Computed values

Sn3SiS2F6 [P31m]
functional: r2SCAN+rVV10
density: 4.45 g/cc
decomposition energy (negative if stable): 99 meV atom⁻¹
atomization energy per atom: 4.36 eV per atom

LaIrSb2 [P4/nmm]
functional: r²SCAN
density: 9.52 g/cc
decomposition energy (negative if stable): 122 meV atom⁻¹
atomization energy per atom: 4.86 eV per atom
D(EF): 0.51 per eV per atom